r2SCAN+rVV10 run on HfLuSiON glass (20.3 at.% Hf, 15.8 at.% Lu, 4.5 at.% Si, 31.5 at.% O and 27.9 at.% N) (remark: a learned potential made the glass) finished: average BEC of Hf = 4.63 e, average BEC of Lu = 3.69 e, average BEC of N = -3.09 e, average BEC of O = -2.55 e, average BEC of Si = 3.29 e
r2SCAN+rVV10 run on Hf-Ti-O glass (cation ratio Hf:Ti = 80:20) (remark: a learned potential made the glass) finished: average BEC of Hf = 5.12 e, average BEC of O = -2.53 e, average BEC of Ti = 4.76 e